Compound; Symmetry; Theory; Hole self-trapping energy [eV]; Depth of the self-trapped hole's level [eV]
LaTa₃O₉; P2₁/m, no. 11; r2SCAN; 1.03; 2.42
stannic oxide; Pnma, no. 62; r2SCAN; 0.56; 1.64